Calculated properties

| compound | case | functional | remark | E_IS − [E(neutral passivated site) + E(HCl, gas)] [eV] |
|---|---|---|---|---|
| threefold-coordinated Ge atom with one dangling bond and three O neighbours, near the interface between GeO2 and Ge(001) | 3.7 Å into the amorphous GeO2 from interface 2, total charge 0, reaction: Ge-H + HCl → Ge-Cl + H2 | r2SCAN+rVV10 | one path at one site in one model; an end point may not be fully relaxed; the reactants have a lower arrangement; not checked against measurements | -0.43 |